r2SCAN+rVV10 run on KNa2GdBr6 in P21 (remark: the magnetic order is undecided) finished: site magnetic moment (max.) = 6.97 Bohr magnetons, μ0M = 0.27 T, energy by which FM order is favored over the best competing order = 0.0 meV per magnetic atom
r2SCAN+U run on Na2Ca3V2F12 in Cm finished: site magnetic moment (max.) = 2.20 Bohr magnetons, energy by which FM order is favored over the best competing order = -70 meV per magnetic atom
r2SCAN meta-GGA run on MnRhIr in P4mm, no. 99 finished: site magnetic moment (max.) = 3.52 Bohr magnetons, μ0M = 0.00 T, unsigned degree of spin polarisation at EF = 0.0 %, energy by which FM order is favored over the best competing order = -359 meV per magnetic atom
r2SCAN meta-GGA run on Mn2SeS in P4/nmm, no. 129 finished: site magnetic moment (max.) = 4.08 Bohr magnetons, μ0M = 0.00 T, energy by which FM order is favored over the best competing order = -363 meV per magnetic atom
r2SCAN meta-GGA run on CeGdNi2 in Amm2 finished: site magnetic moment (max.) = 7.13 Bohr magnetons, μ0M = 1.15 T, unsigned degree of spin polarisation at EF = 16 %, energy by which FM order is favored over the best competing order = 1 meV per magnetic atom
r2SCAN+U run on Cs2NaNiF6 in C2/m, no. 12 finished: site magnetic moment (max.) = 0.92 Bohr magnetons, μ0M = 0.07 T
r2SCAN+U run on LiCuMnTeO6 in P1, no. 1 finished: site magnetic moment (max.) = 3.29 Bohr magnetons, μ0M = 0.33 T, energy by which FM order is favored over the best competing order = -47.7 meV per magnetic atom
r2SCAN+U run on MgCo2MnO4 in P2, no. 3 finished: site magnetic moment (max.) = 4.22 Bohr magnetons, μ0M = 0.44 T, energy by which FM order is favored over the best competing order = -51 meV per magnetic atom
r2SCAN meta-GGA run on UWC2 in Pnma, no. 62 finished: site magnetic moment (max.) = 0.94 Bohr magnetons, μ0M = 0.00 T, unsigned degree of spin polarisation at EF = 0.0 %
r2SCAN+U run on K2Fe5O10 in R3, no. 146 finished: site magnetic moment (max.) = 3.77 Bohr magnetons, μ0M = 0.00 T, unsigned degree of spin polarisation at EF = 0.0 %, energy by which FM order is favored over the best competing order = -103 meV per magnetic atom
r2SCAN+U run on MnTiO2F2 in I4_1md, no. 109 finished: site magnetic moment (max.) = 4.17 Bohr magnetons, μ0M = 0.00 T, energy by which FM order is favored over the best competing order = -3 meV per magnetic atom
r2SCAN meta-GGA run on CuCr2Se3Br in Ima2, no. 46 finished: site magnetic moment (max.) = 2.98 Bohr magnetons, μ0M = 0.48 T, energy by which FM order is favored over the best competing order = 27.6 meV per magnetic atom; vs experiment: CuCr2Se3Br (phase not stated): saturation moment per atom 0.749 μB (4 K, at 10 kOe)
r2SCAN meta-GGA run on Fe3CuBe2Si2 in P-4m2, no. 115 finished: site magnetic moment (max.) = 1.91 Bohr magnetons, μ0M = 0.17 T, unsigned degree of spin polarisation at EF = 30 %, energy by which FM order is favored over the best competing order = -13 meV per magnetic atom
PBE+U run on Ni3O4 in Cmmm, no. 65 finished: site magnetic moment (max.) = 1.69 Bohr magnetons, μ0M = 0.00 T, energy by which FM order is favored over the best competing order = -79 meV per magnetic atom
r2SCAN+rVV10 run on MnNbV2O6 in R3 finished: site magnetic moment (max.) = 3.95 Bohr magnetons, μ0M = 0.00 T
r2SCAN meta-GGA run on Yb6Ni3Al7O24 in I-43d, no. 220 (remark: the magnetic order is undecided) finished: site magnetic moment (max.) = 1.83 Bohr magnetons, μ0M = 0.14 T, energy by which FM order is favored over the best competing order = -17 meV per magnetic atom